Task: estimate the r2SCAN result for LaNiO₄ (lanthanum nickel oxide) (P1̄, no. 2) (uniaxially strained by +2% along [001]).
Answer: magnetic moment per atom 0.17 Bohr magnetons per atom

Q: What does OFR2 give for intermetallic MnCoGa (I4mm, no. 107)?
A: The magnetic moment per atom is 1.60 Bohr magnetons per atom.

Q: What does PBEsol give for cuprous chromite (Cmcm, no. 63) (uniaxially strained by -1.5% along [100])?
A: The magnetic moment per atom is 0.00 Bohr magnetons per atom.

Q: What does PBEsol give for Li₃RhO₄ (lithium rhodium oxide) (Cmmm, no. 65) (under biaxial strain of +2% in the (010) plane)?
A: The magnetic moment per atom is 0.00 Bohr magnetons per atom.

Q: What does HSE06 give for intermetallic ZrIrCoAl (F4̄3m, no. 216) (+2.4% (001) biaxial strain, out-of-plane dimension fixed)?
A: The magnetic moment per atom is 0.25 Bohr magnetons per atom.

Task: estimate the HSE06 result for intermetallic CoPt₂Ni (P2/m, no. 10).
Answer: magnetic moment per atom 0.88 Bohr magnetons per atom

Task: estimate the PBEsol result for gadolinium niobate (P2/c, no. 13).
Answer: magnetic moment per atom 1.17 Bohr magnetons per atom

Task: estimate the r2SCAN result for intermetallic Li₃CeBi₂ (P3̄m1, no. 164) (+1.5% (101̄0) biaxial strain, out-of-plane dimension fixed).
Answer: magnetic moment per atom 0.17 Bohr magnetons per atom

Q: What does rVV10+SOC give for VMoSe₂Te₂ (P6̄m2, no. 187)?
A: The magnetic moment per atom is 0.16 Bohr magnetons per atom.

Task: estimate the LDA result for intermetallic Fe₅Ni (P4/mmm, no. 123) (uniaxially strained by +3% along [001]) (remark: not the ground state).
Answer: magnetic moment per atom 2.13 Bohr magnetons per atom

Q: What does SCAN+rVV10 give for Heusler FeCo₂Ga (uniaxially strained by +1.5% along [111])?
A: The magnetic moment per atom is 1.27 Bohr magnetons per atom.
When unstrained FeCo2Ga (Fm-3m) is measured, the saturation moment per atom is 1.29 μB.

Q: What does rMS-RPBEl give for ZrVP (zirconium vanadium phosphide) (P6̄2m, no. 189)?
A: The magnetic moment per atom is 0.44 Bohr magnetons per atom.

Task: estimate the OFR2 result for intermetallic MnFe₂Pt (I4/mmm, no. 139) (at the lattice parameters of MnFe₂Ni) (remark: doubtful).
Answer: magnetic moment per atom 0.49 Bohr magnetons per atom

Task: estimate the PBEsol result for TiCrSe₂ (titanium chromium selenide) (P3̄1m, no. 162) (remark: doubtful).
Answer: magnetic moment per atom 0.56 Bohr magnetons per atom

Task: estimate the WC result for Cu3Au-type PtNi₃.
Answer: magnetic moment per atom 0.59 Bohr magnetons per atom
As measured, it has a saturation moment per atom of 0.38 μB (Cu3Au type (L1_2), ordered, annealed, ordered; extrapolated to 0 K).

Task: estimate the rVV10 result for MnZnSe₂ (manganese zinc selenide) (P4̄m2, no. 115).
Answer: magnetic moment per atom 0.00 Bohr magnetons per atom

Q: What does PBE0 give for Rb₂NiBr₅ (rubidium nickel bromide) (I4mm, no. 107)?
A: The magnetic moment per atom is 0.12 Bohr magnetons per atom.

Task: estimate the revTPSS result for omega-iron.
Answer: magnetic moment per atom 2.52 Bohr magnetons per atom
Experimentally, Fe (bcc ferrite (α)) has a saturation moment per atom of 2.22 μB.

Task: estimate the PBEsol result for intermetallic GdIr₃Pt₂ (Cmmm, no. 65).
Answer: magnetic moment per atom 1.15 Bohr magnetons per atom

Task: estimate the LDA result for Ba2IrZnO6 (Fm-3m) (+2% biaxial strain in the (001) plane, other dimensions held) (remark: not the ground state).
Answer: magnetic moment per atom 0.22 Bohr magnetons per atom

Q: What does HSE12s give for Cs2RuBr5Cl (I4mm)?
A: The magnetic moment per atom is 0.22 Bohr magnetons per atom.

Task: estimate the PBEsol+SOC result for intermetallic TiTaMg₂ (P4/mmm, no. 123) (at the lattice parameters of TiTaIn₂).
Answer: magnetic moment per atom 0.23 Bohr magnetons per atom

Q: What does optB88-vdW give for FeNi5 (P4/mmm)?
A: The magnetic moment per atom is 0.92 Bohr magnetons per atom.

Q: What does HISS give for CaMnF₆ (calcium manganese fluoride) (R3̄, no. 148)?
A: The magnetic moment per atom is 0.38 Bohr magnetons per atom.